DFT results

[rev-vdW-DF2] (CH3)2NNH2 adsorbed on Mo(110) precovered with 3.6 PF3 per nm², 1.12 nm² cell: shortest N-Mo distance (adsorbate N, surface Mo) = 2.25 Å, longest carbon-nitrogen bond length in the adsorbate = 1.49 Å, intra-adsorbate N–N bond length = 1.49 Å